Within vdW-DF-cx, TlLaOF2 [P4/nmm, tetragonal] is found to have a volume of 18 A^3/atom.